V_O+NH near the interface of amorphous HfO$_{2}$ on amorphous SiO$_{2}$, a-HfO$_{2}$ side of interface 1, d = 1.2 Å by HSE06 (remark: one site in one model; the passivant doesn't stay bonded at the defect; this method missed its lab check) => Fermi contact coupling of 14N at the atom carrying the most spin, charge state +3 38.8 MHz